Computed values

With HSE06 on r²SCAN+rVV10 geometries, we obtain for rutile-type TiO2 with 4 substitutional Al on the Ti sublattice and 2 vacancies on the O sublattice per 12-formula-unit cell (single SQS, relaxed to zero stress) (remark: not checked against measurements) an energy relative to 0.667 rutile TiO2 + 0.167 corundum Al2O3 of 266.7 meV per formula unit.